Computed values

Compound, Space group, Case, Functional, Calculated smallest direct gap [eV]
tetragonal ordered ZnS0.5Te0.5, P-4m2, "(110) biaxial strain, ε = -1.5%", PBE0@PBE, 2.464